First-principles data

| formula | symmetry | case | functional | optical dielectric constant (AMSET input) |
|---|---|---|---|---|
| Be2GeO4 | I-42d | temperature: 300, bands: hse06, carriers: electrons, doping: 19 | perturbation theory (r2SCAN) | 3.2 |